Calculated properties

Q: What does DFT-r2SCAN give for the (001) face of manganese platinum zinc germanide Mn$_4$Pt$_{10}$ZnGe (P2/m)?
A: The electron work function is 5.01 eV.